Computed values

At the transition-state theory on ωB97M-V//r2SCAN+rVV10 level, the reaction Ru(PhEt)(Et-chd·H)* + H2 → RuH(PhEt)* + Et-chd·H2 on amorphous Al2O3 with 7.2 OH per nm², carrying the product of O-H* + Ru(PhEt)(Et-chd) → O-Ru(PhEt)(Et-chd·H)* (1.11 nm² cell, gas at 10 Pa) (remark: not checked against measurements; a higher saddle may lie on the way; a lower path may exist; its electronic state is in doubt; one patch of a glass that a learned potential made; the slab has a lower form; with estimated vibrations) shows a log10 k_fwd (k_fwd in s⁻¹, adsorbed reactant) at 250 °C of -4.1.

According to transition-state theory on rev-vdW-DF2//r2SCAN+rVV10, the reaction Ru(dmbd)(CO)3 → RuC9H10O3(NH2)* (in which the surface's Si-N bond parts, with what it took from the surface in brackets; Ru(dmbd)(CO)3 = tricarbonyl(2,3-dimethylbutadiene)ruthenium) at a full inhibitor layer of acetylacetone (enol) (bound by Hacac + NH2* → C5H7O2* + NH3; 3.4 per nm²), less one molecule per cell, on a-Si3N4 surface bearing 4.3 NH2 groups and 4.3 NH groups per nm² (1.16 nm² supercell, gas pressure 10 Pa) (remark: not checked against measurements; its edge-sharing tetrahedra may be unusually reactive; one patch of a glass that a learned potential made; the slab has a lower form; with estimated vibrations) has a log10 k_fwd (k_fwd in s⁻¹, adsorbed reactant) at 250 °C of -5.7.

At the transition-state theory on optB88-vdW//r2SCAN+rVV10 level, the reaction O-[C3H9Si]* + Hf(OtBu)4 → O-Hf(OtBu)3* + [C3H9Si]OtBu (Hf(OtBu)4 = tetrakis(tert-butoxo)hafnium) at a full inhibitor layer of (dimethylamino)trimethylsilane (bound by SiMe3(NMe2) + H* → SiC3H9* + C2H7N; 2.8 per nm²), less one molecule per cell, on amorphous SiO2 film surface with an areal OH density of 4.1/nm² (1.45 nm² supercell, gas pressure 10 Pa) (remark: not checked against measurements; one patch of a glass that a learned potential made; the slab has a lower form; with estimated vibrations) shows a log10 k_fwd (k_fwd in s⁻¹, adsorbed reactant) at 250 °C of -18.7.

At the transition-state theory on rev-vdW-DF2//r2SCAN+rVV10 level, the reaction Zr(NMe2)4 → Zr(NMe2)3* + NMe2* (Zr(NMe2)4 = tetrakis(dimethylamido)zirconium) at a full inhibitor layer of acetylacetone (enol) (bound by Hacac → C5H7O2* + ½ H2; 2.7 per nm²) on bare W(110) (1.48 nm² cell, gas at 10 Pa) (remark: not checked against measurements; from a constrained structure, not a true saddle; the inhibitors move aside, over an unknown barrier; with estimated vibrations) shows a log10 k_fwd (k_fwd in s⁻¹, adsorbed reactant) at 250 °C of -14.3.